DFT results

Crystal & Space group & System & Functional & Remark & Result \\
\hline
zircon-type ZrSiO$_{4}$ & - & oxygen divacancy (V$_\text{O}$–V$_\text{O}$), charge +1, spin 1/2, about C2v symmetry, nucleus: Zr with 7 O at 2.05 to 2.25 Å, 3.7 Å from the atom with the most spin, mean of 2 alike & HSE06 & hardly checked against measurements for such a metal; much of the isotropic part may be the PAW potential's error; the isotropic part is numerically unsure by about 3 MHz; the orbital term is left out, and may be large; the isotropic part lacks core polarization & isotropic ⁹¹Zr hyperfine coupling a -14.6 MHz \\
rock-salt magnesium oxide & - & substitutional Ti impurity at the Mg site complexed with a substitutional Ga impurity at the Mg site (Ti$_\text{Mg}$–Ga$_\text{Mg}$), charge -1, spin 1, about C2v symmetry, nucleus: O with 5 Mg at 2.08 to 2.12 Å and 1 Ti at 2.28 Å, 2.28 Å from the atom with the most spin, mean of 2 alike & PBEsol on HSE06 geometries & - & isotropic ¹⁷O hyperfine coupling a 1.18 MHz; axial ¹⁷O hyperfine coupling b (A∥ = a + 2b) -1.11 MHz; quadrupole coupling eQVzz/h of ¹⁷O -0.58 MHz; net spin on the atom (in its Voronoi cell) 0.021 electrons \\
uncovered (110) face of tantalum & - & C atom (in C4F2; bonded to 2 C, and to 3 Ta of the surface) of reacted hexafluorobutadiene (split into 4 × F (on Ta) and C4F2 (on Ta)), adsorption density 0.81 nm⁻² & r²SCAN on r²SCAN+rVV10 geometries & other products may be lower & Bader charge of C (ground state) -0.70 e; Bader charge of C (with the core hole, counting its charge) -1.43 e; adsorbate's gain of Bader electrons with the core hole (which overstates the charge transfer) 0.93 \\
hydroxylated α-Al2O3(0001), with 15.3 bridging OH per nm² & - & reaction O-H* + Cu(hfac)2 → O-Cu(hfac)* + Hhfac (first ligand exchange), 1.37 nm² cell & HSE06-D3(BJ)//r²SCAN+rVV10 & r2SCAN+rVV10 missed its lab check on barriers & overall barrier (largest rise from any state to a later one, desorption included) 2.12 eV \\
monoclinic ZrO2 & P21/c & Hf on Zr's site next to a vacancy of O, charge 0, on the O site with 4 Zr at 2.15 to 2.27 Å, atom: O with 1 Hf at 2.11 Å and 3 Zr at 2.15 to 2.32 Å, 2.1 Å from the defect & r²SCAN & the vacancy's electrons may be shared out unevenly & Bader charge of O (ground state) -1.38 e; change in the Bader charge of O (from the perfect crystal) -0.02 e \\
hydrogen interstitial near the heterointerface of an amorphous La$_{2}$O$_{3}$ film on amorphous HfO$_{2}$ & - & 1.2 Å inside a-La$_{2}$O$_{3}$ from interface 1, coordinated by 1 O (q = +1) or 3 La (q = -1), E$_{F}$ = E$_{V}$ of a-La$_{2}$O$_{3}$, H$_{2}$ molecule reference & HISS & one site in one model; includes a wider rearrangement of the stack; the H stays a proton, with its electrons on the stack's own atoms; not converged with the cell's size; not checked against measurements & formation energy (charge 0) 0.89 eV \\
pristine TiN(100) & - & surface Ti atom (bonded to 5 N, and to I of the adsorbate; 0.1 Å below the adsorbate-free surface's top heavy atom; one of 3 alike) beside reacted SiI4 (split into I3Si (on Ti) and I (on Ti)), adsorption density 0.86 nm⁻² & RPBE ΔSCF on r²SCAN+rVV10 geometries & its lab check passed, but had no case like this; its calibration, in a metal, may not carry over; other products may be lower & core-level Ti 2p3/2 binding energy (from the Fermi level, calibrated to one measured line) 454.92 eV \\
Ir(C2H4)2Cp adsorbed on Ir(111) precovered with 7.4 O per nm² & - & simulation cell of 1.61 nm² in the surface plane & rev-vdW-DF2 & - & net Bader charge on the adsorbate 0.57 e; work function change on adsorption -1.74 eV; highest harmonic wavenumber of the adsorbate 3163 cm-1 \\